gas-phase ion-pair formation e⁻ + SnMe3(SMe) → SnMe3⁺ + SMe⁻ + e⁻ by CCSD(T)//ωB97X-D3(BJ) (remark: not checked against measurements) → Eth (thermochemical, 0 K) 7.69 eV